Computed values

Q: What does HSE give for lead zirconate (PbZrO3) in No. 221 (pressurized to 5 GPa)?
A: The computed electronic band gap is 3.5 eV.